Relaxed structures from a DFT study of these cases:
- an O vacancy with added 2 F near the interface of amorphous Al2O3 on β-Ga2O3(-201)
- an O vacancy near the interface of amorphous Al2O3 on β-Ga2O3(-201)

They can include metastable forms and reference structures, such as a clean host or a free molecule. Learned potentials proposed many of the starting structures, and made any amorphous part.

A periodic cell (Al48F2Ga60O161, charge +1, net moment 1 μB), relaxed in r2SCAN:
271
Lattice="10.5862 0 0 0.3246 10.5813 0 0 0 25.3893" pbc="T T T"
Al 4.502 3.692 0.129
Ga 5.964 8.654 0.138
Ga 1.661 4.42 0.243
Ga 3.68 6.717 0.224
Ga 9.908 2.39 0.298
Ga 7.722 0.203 0.383
O 5.391 7.028 0.931
O 1.033 2.806 0.951
O 3.336 4.82 1.023
O 0.354 5.581 1.022
O 7.605 9.086 0.976
O 9.511 0.602 1.051
O 3.866 2.075 1.116
O 4.77 10.036 1.05
O 8.327 6.165 1.153
O 6.571 1.361 1.336
O 2.587 7.746 1.285
O 10.463 8.6 1.295
O 1.811 10.523 1.279
O 8.787 3.473 1.354
O 5.801 4.146 1.359
Ga 3.163 9.364 2.148
Ga 2.022 1.725 2.176
Ga 7.181 2.941 2.227
Ga 6.379 5.975 2.163
Ga 0.986 7.265 2.22
Ga 8.658 8.099 2.198
Ga 5.05 0.857 2.452
Ga 9.289 5.023 2.476
Ga 10.789 10.206 2.586
Ga 4.26 3.96 2.706
O 3.272 0.503 3.234
O 9.849 6.799 3.241
O 7.103 7.451 3.197
O 2.651 3.249 3.303
O 7.554 4.698 3.303
O 0.544 1.202 3.386
O 5.413 2.573 3.423
O 4.888 5.534 3.417
O 2.012 6.109 3.421
O 4.236 8.332 3.428
O 1.45 8.928 3.388
O 9.205 9.569 3.4
O 8.229 1.88 3.532
O 10.44 4.006 3.535
O 6.402 10.305 3.543
Ga 7.742 0.215 4.136
Ga 9.908 2.343 4.122
Ga 1.528 4.471 4.111
Ga 3.636 6.719 4.067
Ga 5.95 8.601 4.065
Ga 3.156 0.575 5.133
Ga 9.719 6.937 5.14
Ga 7.509 4.813 5.181
Ga 1.342 9.018 5.244
Ga 5.386 2.647 5.308
O 4.857 0.96 5.732
O 9.227 5.247 5.685
O 0.828 7.328 5.72
O 3.04 9.481 5.732
O 7.079 3.128 5.765
O 2.032 1.767 5.947
O 4.203 3.885 5.946
O 3.601 6.691 5.933
O 8.57 8.11 5.936
O 5.823 8.741 5.931
O 7.66 0.314 5.984
O 9.844 2.441 5.976
O 1.447 4.554 5.957
O 6.381 6.002 5.962
O 10.755 10.231 5.955
Ga 0.48 1.187 6.974
Ga 8.095 2.067 7.031
Ga 2.651 3.298 6.981
Ga 10.253 4.194 6.991
Ga 4.829 5.426 6.968
Ga 1.858 6.299 7.004
Ga 7.027 7.523 6.975
Ga 4.056 8.41 6.992
Ga 9.204 9.639 6.976
Ga 6.232 10.507 7
O 9.3 0.817 8.002
O 6.516 1.489 7.989
O 0.897 2.942 7.988
O 8.717 3.614 8.015
O 3.081 5.063 7.996
O 0.306 5.714 7.999
O 5.254 7.157 7.995
O 2.485 7.842 7.982
O 7.445 9.268 7.994
O 4.689 9.93 8.001
O 1.52 0.111 8.2
O 3.708 2.228 8.197
O 5.877 4.349 8.213
O 8.067 6.457 8.211
O 10.245 8.568 8.202
Ga 3.212 0.552 8.77
Ga 5.384 2.679 8.808
Ga 7.559 4.796 8.814
Ga 9.749 6.901 8.807
Ga 1.342 9.023 8.79
Ga 9.202 0.921 9.87
Ga 0.792 3.054 9.859
Ga 2.992 5.156 9.875
Ga 5.184 7.257 9.868
Ga 7.36 9.372 9.868
O 0.317 1.363 10.404
O 2.5 3.468 10.401
O 4.687 5.585 10.442
O 6.88 7.689 10.427
O 9.055 9.813 10.416
O 5.871 -0.001 10.607
O 3.124 0.648 10.627
O 8.04 2.123 10.625
O 10.218 4.249 10.626
O 4.014 8.446 10.619
O 1.258 9.108 10.644
O 5.301 2.778 10.663
O 7.48 4.903 10.678
O 1.835 6.347 10.66
O 9.676 7.006 10.668
Ga 1.361 0.288 11.64
Ga 6.494 1.531 11.649
Ga 4.656 9.985 11.621
Ga 3.539 2.411 11.671
Ga 8.675 3.661 11.66
Ga 5.714 4.53 11.727
Ga 0.27 5.768 11.682
Ga 7.905 6.635 11.725
Ga 2.47 7.874 11.662
Ga 10.097 8.744 11.684
O 1.994 1.81 12.644
O 10.718 10.293 12.642
O 4.748 1.16 12.707
O 6.95 3.297 12.746
O 4.141 3.952 12.666
O 6.342 6.07 12.71
O 8.545 8.175 12.676
O 2.896 9.613 12.666
O 7.532 0.444 12.834
O 9.721 2.581 12.831
O 1.31 4.676 12.845
O 9.14 5.417 12.78
O 0.712 7.534 12.782
O 5.693 8.908 12.84
O 3.482 6.843 12.949
Ga 9.225 0.906 13.358
Ga 0.828 3.004 13.396
Ga 2.979 5.146 13.45
Ga 7.378 9.351 13.418
Ga 5.179 7.263 13.483
Al 2.839 9.709 14.432
Al 4.708 1.186 14.506
Al 6.927 3.369 14.556
Al 9.19 5.473 14.608
Al 0.618 7.608 14.597
O 6.333 1.738 14.99
O 4.49 10.132 14.963
O 8.591 3.857 15.094
O 0.243 5.949 15.126
O 1.326 0.2 15.156
O 9.112 0.95 15.2
O 0.751 2.865 15.219
O 5.706 4.526 15.2
O 2.229 8.203 15.15
O 3.542 2.276 15.308
O 2.914 5.005 15.252
O 8.059 6.643 15.349
O 5.382 7.349 15.327
O 7.315 9.458 15.263
O 10.047 8.719 15.397
Al 1.901 1.689 15.976
Al 6.471 6.032 15.953
Al 7.358 0.689 16.116
Al 4.115 3.844 16.075
Al 10.561 10.32 16.149
Al 9.668 2.717 16.25
Al 5.637 9.015 16.169
Al 8.518 8.241 16.41
Al 1.461 5.127 16.466
Al 2.427 8.268 16.943
O 5.724 0.09 17.067
O 0.149 1.324 17.142
O 8.01 2.24 17.099
O 10.596 4.142 17.201
O 8.795 10.128 17.224
O 4.027 9.001 17.289
O 2.791 4.173 17.442
O 6.94 5.219 17.448
O 1.595 6.757 17.355
O 6.795 8.043 17.362
O 2.671 0.998 17.512
O 5.163 3.316 17.543
O 1.112 9.395 17.472
O 9.385 7.148 17.698
Al 4.154 0.104 17.874
Al 1.168 0.384 18.249
Al 6.969 3.364 18.279
Al 8.296 5.869 18.336
Al 7.848 0.329 18.749
Al 4.019 4.026 18.706
Al 0.4 7.389 18.66
Al 10.348 4.087 18.933
O 8.598 4.21 18.989
Al 6.657 8.146 19.136
O 6.75 1.641 19.172
O 4.42 0.327 19.641
O 4.178 5.549 19.63
O 0.237 5.739 19.558
O 7.593 6.728 19.714
O 2.13 7.855 19.705
O 7.626 9.494 19.726
O 1.195 0.143 19.937
O 9.242 0.632 19.862
O 3.558 2.812 19.925
O 0.596 2.879 19.916
O 4.965 8.172 19.853
O 10.332 8.571 19.919
O 5.949 3.764 19.963
Al 5.263 1.97 20.146
Al 3.581 7.061 20.251
Al 4.453 9.627 20.792
Al 0.137 1.29 20.929
Al 2.111 3.111 20.861
Al 1.278 9.047 20.886
Al 9.081 9.474 20.922
Al 5.327 5.082 20.996
Al 0.475 5.808 21.302
Al 8.079 6.426 21.388
O 1.856 4.715 21.677
O 9.4 5.239 21.817
O 2.962 9.377 21.779
O 5.556 1.497 21.882
O 6.4 6.237 21.909
O 10.694 10.191 21.902
O 1.698 1.843 21.984
O 3.956 6.617 22.007
O 0.939 7.34 22.043
O 8.669 7.977 21.977
O 5.569 9.275 22.119
O 9.621 2.138 22.157
O 4.48 4.065 22.198
O 8.228 10.524 22.235
Al 6.244 0.039 22.665
Al 8.98 3.689 22.742
O 7.277 3.715 22.807
Al 5.485 7.544 22.838
Al 5.746 2.993 22.856
Al 3.151 5.071 22.959
Al 9.384 0.576 23.133
Al 3.114 9.419 23.576
Al 1.894 1.814 23.717
Al 8.627 8.24 23.734
Al 0.969 7.353 23.787
O 6.901 7.88 24.011
O 3.138 0.522 24.103
O 2.503 3.502 24.148
O 4.29 8.17 24.217
O 0.309 1.093 24.314
O 2.195 6.104 24.277
O 9.847 6.991 24.264
O 1.532 8.957 24.274
F 8.331 1.597 24.417
O 5.149 2.506 24.415
O 9.763 4.057 24.365
F 4.608 5.22 24.357
O 9.434 9.728 24.352
O 6.353 10.579 24.449
Al 4.585 0.923 25.166
Al 9.495 5.587 25.294
Al 0.455 10.007 25.378

A periodic cell (Al48F2Ga60O161), relaxed in r2SCAN:
271
Lattice="10.5862 0 0 0.3246 10.5813 0 0 0 25.3893" pbc="T T T"
Al 0.418 9.958 0.012
Ga 5.925 8.706 0.135
Ga 3.757 6.668 0.208
Ga 9.931 2.317 0.322
Ga 7.736 0.124 0.434
Ga 1.676 4.35 0.353
O 3.307 4.936 0.936
O 8.432 3.263 0.97
O 5.406 7.12 1.035
O 9.51 0.552 1.107
O 0.962 2.782 1.09
O 0.335 5.553 1.106
O 7.569 9.076 1.081
O 4.745 10.034 1.115
O 6.597 1.442 1.237
O 6.069 4.136 1.244
O 8.37 6.113 1.186
O 3.844 1.975 1.252
O 2.612 7.731 1.264
O 10.462 8.559 1.319
O 1.795 10.489 1.301
Ga 4.276 3.831 2.137
Ga 6.404 5.953 2.102
Ga 3.204 9.314 2.145
Ga 2.066 1.669 2.214
Ga 1.058 7.259 2.226
Ga 8.676 8.107 2.239
Ga 5.026 0.827 2.432
Ga 7.219 2.914 2.465
Ga 9.384 5.152 2.544
Ga 10.832 10.18 2.606
O 2.737 3.235 3.221
O 4.923 5.342 3.243
O 3.278 0.425 3.3
O 5.488 2.546 3.345
O 7.704 4.628 3.33
O 9.892 6.834 3.298
O 7.155 7.381 3.25
O 2.034 6.093 3.448
O 1.475 8.895 3.401
O 9.25 9.542 3.449
O 0.595 1.15 3.454
O 8.323 1.821 3.545
O 10.473 3.969 3.482
O 4.255 8.252 3.463
O 6.437 10.292 3.517
Ga 3.75 6.555 3.984
Ga 5.97 8.571 4.032
Ga 1.616 4.41 4.054
Ga 7.767 0.172 4.157
Ga 9.987 2.32 4.153
Ga 3.177 0.556 5.157
Ga 5.359 2.682 5.204
Ga 7.549 4.801 5.197
Ga 9.747 6.942 5.183
Ga 1.371 9.004 5.243
O 4.879 0.99 5.721
O 7.068 3.112 5.732
O 9.264 5.241 5.695
O 0.85 7.329 5.755
O 3.051 9.473 5.77
O 1.463 4.52 5.921
O 6.406 5.993 5.948
O 3.647 6.644 5.89
O 5.85 8.746 5.915
O 7.676 0.313 5.995
O 2.043 1.75 5.965
O 9.857 2.435 5.989
O 4.21 3.874 5.953
O 8.591 8.113 5.96
O 10.778 10.213 5.977
Ga 4.844 5.414 6.947
Ga 0.495 1.17 6.991
Ga 8.089 2.067 7.019
Ga 2.664 3.285 6.973
Ga 10.28 4.181 6.987
Ga 1.895 6.272 6.967
Ga 7.039 7.527 6.969
Ga 4.086 8.387 6.958
Ga 9.223 9.638 6.998
Ga 6.24 10.518 6.983
O 9.307 0.817 8.005
O 6.532 1.483 8.002
O 0.904 2.933 7.994
O 8.718 3.614 7.999
O 3.088 5.047 7.988
O 0.334 5.7 7.993
O 5.274 7.151 7.981
O 2.523 7.809 7.977
O 7.453 9.271 7.996
O 4.707 9.922 7.991
O 1.532 0.095 8.219
O 3.711 2.219 8.206
O 5.885 4.349 8.208
O 8.082 6.454 8.206
O 10.264 8.558 8.217
Ga 3.229 0.536 8.769
Ga 5.389 2.678 8.796
Ga 7.566 4.795 8.806
Ga 9.771 6.885 8.799
Ga 1.375 8.992 8.78
Ga 9.196 0.926 9.869
Ga 0.789 3.057 9.86
Ga 2.978 5.164 9.862
Ga 5.171 7.267 9.852
Ga 7.347 9.381 9.863
O 0.31 1.368 10.406
O 2.493 3.478 10.403
O 4.673 5.596 10.43
O 6.867 7.695 10.416
O 9.043 9.82 10.414
O 5.859 0.008 10.608
O 3.119 0.651 10.628
O 8.035 2.129 10.627
O 10.211 4.254 10.623
O 4.003 8.454 10.615
O 1.254 9.104 10.637
O 5.292 2.786 10.657
O 7.47 4.907 10.67
O 1.823 6.352 10.657
O 9.667 7.005 10.661
Ga 1.354 0.289 11.634
Ga 6.482 1.539 11.649
Ga 4.642 9.994 11.627
Ga 3.531 2.419 11.668
Ga 8.667 3.668 11.659
Ga 5.698 4.538 11.712
Ga 0.259 5.774 11.685
Ga 7.889 6.642 11.712
Ga 2.456 7.882 11.661
Ga 10.086 8.746 11.671
O 1.986 1.817 12.64
O 10.708 10.294 12.63
O 4.733 1.173 12.713
O 6.931 3.301 12.736
O 4.128 3.965 12.666
O 6.324 6.076 12.699
O 8.528 8.183 12.664
O 2.876 9.615 12.668
O 7.523 0.452 12.832
O 9.718 2.585 12.828
O 1.3 4.683 12.847
O 9.119 5.42 12.767
O 0.687 7.538 12.783
O 5.686 8.914 12.825
O 3.464 6.851 12.942
Ga 9.219 0.908 13.353
Ga 0.824 3.007 13.399
Ga 7.367 9.358 13.418
Ga 2.967 5.158 13.458
Ga 5.162 7.276 13.468
Al 2.798 9.722 14.44
Al 4.674 1.193 14.52
Al 6.893 3.372 14.54
Al 9.142 5.486 14.595
Al 0.571 7.628 14.602
O 4.456 10.133 14.939
O 6.303 1.745 14.993
O 1.306 0.238 15.149
O 8.557 3.862 15.064
O 0.196 5.957 15.109
O 9.1 0.968 15.188
O 0.749 2.909 15.226
O 5.674 4.526 15.203
O 2.176 8.22 15.158
O 3.531 2.293 15.345
O 2.889 5.039 15.265
O 8.017 6.669 15.31
O 5.336 7.362 15.31
O 7.27 9.479 15.257
O 9.997 8.741 15.396
Al 6.442 6.065 15.936
Al 1.87 1.705 16.022
Al 7.311 0.662 16.119
Al 4.079 3.879 16.083
Al 9.647 2.718 16.212
Al 5.568 9.036 16.169
Al 10.518 10.338 16.17
Al 1.367 5.125 16.441
Al 8.469 8.272 16.427
O 7.981 2.243 17.042
Al 2.357 8.279 16.966
O 5.647 0.103 17.059
O 0.128 1.355 17.129
O 10.484 4.157 17.188
O 8.728 10.176 17.234
O 1.52 6.75 17.341
O 6.744 8.041 17.334
O 3.965 9.014 17.272
O 2.655 4.118 17.413
O 6.955 5.211 17.388
O 1.057 9.43 17.45
O 2.629 1.006 17.554
O 5.112 3.469 17.638
O 9.324 7.159 17.689
Al 4.109 0.101 17.943
Al 6.984 3.357 18.093
Al 1.1 0.396 18.287
Al 8.246 5.887 18.357
Al 3.822 4.027 18.703
Al 0.335 7.376 18.683
Al 7.796 0.464 18.822
Al 10.236 4.056 18.924
O 8.48 4.193 18.983
O 6.625 1.831 19.138
Al 6.611 8.189 19.118
O 4.194 5.472 19.643
O 10.689 5.711 19.55
O 2.105 7.832 19.643
O 4.396 0.335 19.701
O 7.506 6.748 19.704
O 7.541 9.557 19.696
O 4.917 8.213 19.761
O 9.149 0.629 19.891
O 0.502 2.833 19.859
O 10.306 8.534 19.917
O 1.178 0.12 19.955
O 3.517 2.851 19.982
Al 3.586 7.06 20.156
Al 5.247 1.973 20.295
Al 1.984 3.051 20.846
Al 9.051 9.524 20.847
Al 4.436 9.595 20.84
Al 10.554 1.24 20.876
O 5.929 3.611 20.947
Al 1.242 9.044 20.856
Al 5.039 5.15 21.295
Al 0.323 5.808 21.302
Al 7.953 6.445 21.39
O 1.661 4.656 21.648
O 9.239 5.208 21.834
O 2.91 9.379 21.792
O 3.96 6.657 21.861
O 8.631 7.968 21.931
O 10.619 10.188 21.911
O 5.436 1.377 22.004
O 1.56 1.801 21.962
O 6.364 6.163 22.017
O 0.883 7.318 22.01
O 9.474 2.159 22.223
O 5.525 9.163 22.15
O 8.143 10.451 22.291
O 4.2 4.112 22.539
Al 6.48 10.51 22.745
Al 5.652 3.042 22.762
Al 8.923 3.716 22.869
Al 5.375 7.385 23.013
Al 9.288 0.545 23.126
Al 2.735 4.846 23.107
O 7.244 3.687 23.531
Al 3.084 9.464 23.584
Al 1.75 1.78 23.685
Al 0.954 7.375 23.745
Al 8.584 8.254 23.677
O 3.06 0.59 24.123
O 2.1 3.464 24.129
O 6.898 7.887 24.059
F 4.874 5.949 24.172
O 2.099 6.096 24.248
O 9.837 7.031 24.257
O 4.236 8.297 24.286
O 1.484 8.982 24.256
O 0.2 1.086 24.351
F 8.182 1.501 24.439
O 9.814 4.12 24.391
O 9.379 9.715 24.4
O 5.328 2.468 24.46
O 6.252 10.5 24.529
Al 4.52 1.024 25.169
Al 6.79 3.142 25.255
Al 9.553 5.639 25.293

A periodic cell (Al48F2Ga60O161), relaxed in r2SCAN:
271
Lattice="10.5862 0 0 0.3246 10.5813 0 0 0 25.3893" pbc="T T T"
Al 0.454 9.945 0.015
Ga 5.949 8.695 0.127
Ga 3.675 6.672 0.236
Ga 9.975 2.353 0.341
Ga 7.807 0.114 0.419
Ga 1.646 4.319 0.394
O 5.432 6.98 0.824
O 3.341 4.887 0.868
O 9.55 0.556 1.124
O 6.734 1.583 1.087
O 1.037 2.729 1.114
O 0.306 5.528 1.053
O 7.567 9.09 1.077
O 4.748 9.987 1.096
O 6.123 4.112 1.194
O 3.885 1.919 1.275
O 8.374 6.208 1.277
O 2.581 7.713 1.277
O 10.474 8.565 1.326
O 1.826 10.466 1.314
O 8.793 3.434 1.353
Ga 4.301 3.822 2.142
Ga 6.463 5.944 2.068
Ga 1.006 7.199 2.224
Ga 8.677 8.026 2.211
Ga 3.168 9.291 2.175
Ga 2.069 1.635 2.256
Ga 9.412 4.996 2.447
Ga 4.992 0.819 2.457
Ga 7.295 2.934 2.455
Ga 10.819 10.143 2.61
O 2.779 3.217 3.229
O 4.935 5.347 3.178
O 7.108 7.4 3.223
O 3.282 0.397 3.322
O 5.528 2.53 3.313
O 9.917 6.763 3.289
O 7.676 4.65 3.354
O 2.063 6.053 3.422
O 4.268 8.225 3.418
O 1.481 8.865 3.404
O 9.24 9.491 3.446
O 0.602 1.106 3.476
O 6.445 10.302 3.476
O 8.321 1.79 3.575
O 10.515 3.953 3.563
Ga 3.764 6.535 3.973
Ga 5.963 8.584 4.025
Ga 1.649 4.386 4.08
Ga 7.781 0.137 4.157
Ga 9.995 2.296 4.154
Ga 3.183 0.542 5.185
Ga 5.382 2.67 5.184
Ga 7.562 4.792 5.201
Ga 9.762 6.904 5.153
Ga 1.375 8.98 5.244
O 4.896 0.979 5.705
O 7.076 3.102 5.745
O 9.266 5.227 5.734
O 0.859 7.304 5.755
O 3.061 9.448 5.762
O 4.226 3.858 5.94
O 1.489 4.511 5.943
O 3.663 6.63 5.877
O 5.857 8.743 5.904
O 7.679 0.283 5.994
O 2.05 1.74 5.97
O 9.863 2.412 5.999
O 6.412 5.981 5.952
O 8.609 8.08 5.956
O 10.787 10.191 5.981
Ga 4.856 5.399 6.943
Ga 0.495 1.155 6.994
Ga 8.1 2.051 7.017
Ga 2.678 3.275 6.978
Ga 10.287 4.164 6.995
Ga 1.901 6.255 6.97
Ga 7.053 7.51 6.961
Ga 4.095 8.371 6.956
Ga 9.231 9.61 6.991
Ga 6.251 10.504 6.98
O 9.31 0.795 8.006
O 6.542 1.466 8.004
O 0.913 2.918 7.999
O 8.728 3.591 8.017
O 3.108 5.037 7.989
O 0.349 5.679 8.011
O 5.281 7.145 7.978
O 2.532 7.794 7.975
O 7.457 9.25 7.992
O 4.711 9.915 7.981
O 1.539 0.081 8.217
O 3.722 2.206 8.204
O 5.892 4.337 8.211
O 8.085 6.442 8.217
O 10.271 8.542 8.22
Ga 3.235 0.525 8.769
Ga 5.4 2.665 8.793
Ga 7.575 4.781 8.807
Ga 9.777 6.868 8.798
Ga 1.382 8.977 8.778
Ga 5.173 7.262 9.848
Ga 9.195 0.919 9.866
Ga 0.788 3.053 9.86
Ga 2.981 5.161 9.861
Ga 7.348 9.373 9.858
O 0.308 1.363 10.407
O 2.493 3.475 10.402
O 4.675 5.594 10.434
O 6.865 7.692 10.423
O 9.041 9.814 10.415
O 5.858 0 10.605
O 3.12 0.647 10.627
O 8.034 2.122 10.629
O 10.212 4.249 10.628
O 4.004 8.45 10.612
O 1.256 9.099 10.636
O 5.293 2.781 10.655
O 7.47 4.902 10.673
O 1.826 6.348 10.658
O 9.667 7 10.662
Ga 1.353 0.285 11.631
Ga 6.48 1.534 11.646
Ga 4.642 9.989 11.625
Ga 3.531 2.417 11.664
Ga 8.665 3.664 11.658
Ga 5.699 4.535 11.711
Ga 0.258 5.772 11.684
Ga 7.889 6.638 11.713
Ga 2.456 7.879 11.66
Ga 10.084 8.741 11.668
O 1.984 1.815 12.638
O 10.705 10.291 12.629
O 4.731 1.173 12.71
O 6.928 3.3 12.736
O 4.128 3.962 12.666
O 6.324 6.072 12.706
O 8.528 8.179 12.667
O 2.876 9.613 12.665
O 7.517 0.449 12.832
O 9.712 2.584 12.83
O 1.299 4.684 12.847
O 9.117 5.419 12.77
O 0.685 7.538 12.783
O 5.682 8.914 12.829
O 3.463 6.85 12.946
Ga 9.215 0.905 13.348
Ga 0.82 3.007 13.391
Ga 7.365 9.355 13.418
Ga 2.966 5.156 13.457
Ga 5.16 7.274 13.47
Al 2.792 9.726 14.437
Al 4.668 1.203 14.515
Al 6.887 3.376 14.538
Al 9.138 5.491 14.595
Al 0.564 7.635 14.599
O 4.45 10.145 14.938
O 6.296 1.751 14.992
O 1.295 0.243 15.137
O 8.548 3.869 15.067
O 0.19 5.965 15.11
O 9.085 0.972 15.184
O 0.74 2.917 15.218
O 5.669 4.526 15.214
O 2.166 8.228 15.158
O 3.526 2.303 15.349
O 2.882 5.043 15.264
O 8.013 6.671 15.318
O 5.334 7.366 15.315
O 7.264 9.48 15.258
O 9.987 8.744 15.399
Al 6.436 6.067 15.935
Al 1.857 1.711 16.004
Al 7.305 0.669 16.116
Al 4.067 3.888 16.096
Al 9.64 2.727 16.209
Al 5.565 9.043 16.167
Al 10.502 10.346 16.168
Al 1.36 5.142 16.442
Al 8.463 8.277 16.431
O 7.971 2.255 17.045
Al 2.34 8.298 16.966
O 5.644 0.118 17.054
O 0.108 1.369 17.119
O 10.481 4.165 17.186
O 8.719 10.189 17.236
O 1.503 6.767 17.34
O 6.748 8.056 17.344
O 3.95 9.035 17.257
O 2.656 4.159 17.427
O 6.932 5.233 17.405
O 1.042 9.452 17.444
O 2.607 1.029 17.539
O 5.101 3.487 17.663
O 9.31 7.166 17.708
Al 4.091 0.128 17.905
Al 6.979 3.377 18.088
Al 1.079 0.418 18.279
Al 8.217 5.912 18.38
Al 3.817 4.088 18.721
Al 0.328 7.379 18.692
Al 7.797 0.488 18.827
Al 10.222 4.074 18.919
O 8.468 4.217 18.985
Al 6.629 8.217 19.126
O 6.635 1.873 19.161
O 10.708 5.712 19.561
O 2.106 7.876 19.616
O 4.37 0.412 19.653
O 4.181 5.533 19.662
O 4.925 8.302 19.718
O 7.549 9.582 19.711
O 0.476 2.837 19.847
O 7.5 6.764 19.751
O 1.176 0.143 19.946
O 9.157 0.638 19.882
O 10.303 8.538 19.927
O 3.495 2.905 19.993
Al 3.605 7.144 20.122
Al 5.22 2.021 20.265
Al 1.95 3.038 20.815
Al 1.241 9.068 20.838
Al 4.41 9.688 20.787
Al 10.536 1.251 20.88
Al 9.055 9.539 20.867
O 5.818 3.674 20.969
Al 5.034 5.267 21.334
Al 0.33 5.78 21.315
Al 7.995 6.431 21.445
O 1.678 4.626 21.662
O 9.26 5.156 21.84
O 4.068 6.83 21.812
O 2.912 9.401 21.758
O 1.585 1.793 21.949
O 10.63 10.183 21.907
O 5.38 1.412 21.968
O 0.924 7.277 22.014
O 8.662 7.969 21.964
O 6.386 6.222 22.069
O 5.527 9.295 22.085
O 9.505 2.156 22.229
O 8.16 10.516 22.281
Al 6.182 0.017 22.742
Al 5.562 3.057 22.736
O 4.295 4.38 22.745
Al 5.474 7.624 22.828
Al 8.884 3.679 22.94
Al 9.323 0.547 23.144
Al 2.663 4.742 23.159
O 7.168 3.414 23.517
Al 3.096 9.399 23.546
Al 1.745 1.717 23.673
Al 8.636 8.189 23.726
Al 1.005 7.352 23.752
O 6.881 8.063 23.982
O 3.042 0.509 24.103
O 2.079 3.399 24.154
F 7.955 5.645 24.189
O 2.211 6.098 24.237
O 4.255 8.151 24.197
O 9.956 7.066 24.323
O 1.528 8.953 24.261
O 0.243 1.018 24.354
O 5.075 2.47 24.411
O 9.383 9.707 24.408
F 8.343 1.525 24.496
O 9.852 3.955 24.45
O 6.235 10.571 24.513
Al 4.449 0.961 25.157
Al 6.537 3.024 25.205
Al 9.359 5.605 25.195
